r2SCAN predicts that tetragonal YC2 in I4/mmm (-1% biaxial strain in the (001) plane) has an ε_⊥ (normal to the (001) plane) of 0.115 %.